DFT results

Within HSE06 on r²SCAN geometries, the 24 In atoms in amorphous InGaZnO4 (defect-free, quenched sample 4) (remark: such values missed their lab check, which had only other elements; a learned potential made the glass) is found to have an average absolute nuclear quadrupole coupling constant C_Q of ¹¹⁵In across all sites of 197 MHz, an average absolute ¹¹⁵In NQCC (C_Q) across the 12 sites bonded to 5 O atoms of 224 MHz and an average absolute ¹¹⁵In NQCC (C_Q) across the 10 sites bonded to 6 O atoms of 163 MHz.